Simulation summary

According to B2GP-PLYP-D3(BJ)//ωB97X-D3(BJ), OAc⁻ formation from Rh(NH2)(OAc)2 by gas-phase DEA with loss of neutral Rh(NH2)(OAc) (remark: not checked against measurements) has a thermodynamic threshold energy at 0 K of 0.13 eV.
According to PBE0-D3(BJ)//ωB97X-D3(BJ), the gas-phase dissociative ionization e⁻ + Ir(allyl)(CO) → Ir(allyl) + CO⁺ + 2 e⁻ (remark: not checked against measurements) has a thermodynamic threshold energy at 0 K of 16.75 eV.